First-principles data

Compound  Space group  System  Theory  Remark  Result
Zr2Nb3C2N3  R3m, rhombohedral  at 6 GPa  PET-OMat-S (machine-learned potential)  -  volume 11 Å³ per atom
WPCl  -  2D form, +2% biaxial strain in its plane  HSE06@PBE  doubtful  electron affinity 5.1 eV
ordered Ta0.5Nb0.5C  R-3m, rhombohedral  -3% biaxial strain in the (0001) plane  GGA-PBEsol  -  density of states within about 0.2 eV of the Fermi level 0.338 states/eV per atom; mean Fermi velocity 7.636 10⁵ m/s
WMo2C3  P-6m2, hexagonal  at 3 GPa  r²SCAN  -  density of states within about 0.2 eV of the Fermi level 0.178 states/eV per atom
rhombohedral BaTiO3  R3m  -1.5% uniaxial strain along [0001]  vdW-DF-cx  -  energy relative to the unstrained cell 2.308 meV/atom; uniaxial stress, positive in tension -3.900 GPa
Ba2PCl  R-3m, rhombohedral  +1.5% biaxial strain in the (10-10) plane  GGA-PBEsol  -  energy relative to the unstrained cell 2.305 meV/atom; mean in-plane stress, positive in tension 0.770 GPa
TiTaRe2  Pmmm, orthorhombic  -  LAK  -  density of states within about 0.2 eV of the Fermi level 0.459 states/eV per atom; mean Fermi velocity 6.173 10⁵ m/s
L10 PtZn  -  -  r²SCAN  -  density of states within about 0.2 eV of the Fermi level 0.216 states/eV per atom